crystal  symmetry  system  method  remark  E_seg at the near-fault site favoured by r2SCAN but not by this method, negative for binding [eV]
cubic Rh  #225  Al_Rh at the unstable stacking fault along the 1/6[11-2] slip path on (111)  PBEsol on r2SCAN geometries  not checked against measurements  -0.062